First-principles data

Mn2Fe3Sb(PO4)6 in R3
functional: r²SCAN+U
spontaneous magnetization: 0.13 T

Ba6BiSe4 in #63
functional: r²SCAN+rVV10
spontaneous magnetization: 0.026 T
degree of spin polarisation at the Fermi energy: 43 %

CsMnScCl6 in #149
functional: r²SCAN+U+rVV10
spontaneous magnetization: 0.20 T

SrAg3Pd4O12 in #204
functional: DFT (r2SCAN)
spontaneous magnetization: 0.028 T
degree of spin polarisation at the Fermi energy: 2 %

La7C3I10 in P-1
functional: r²SCAN+rVV10
spontaneous magnetization: 0.006 T
degree of spin polarisation at the Fermi energy: 12 %

LaAgAs in P63/mmc
functional: DFT (r2SCAN)
spontaneous magnetization: 0.054 T
degree of spin polarisation at the Fermi energy: -26 %

C9H15GdO12 in #9
functional: r²SCAN+rVV10
spontaneous magnetization: 0.27 T

HfCoPt2 in #139
functional: DFT (r2SCAN)
spontaneous magnetization: 0.34 T
degree of spin polarisation at the Fermi energy: -10 %